PBEsol predicts that monoclinic CsRbCdMg2O4 (space group Cm, No. 8) has a conduction-band effective mass of 0.34 mₑ.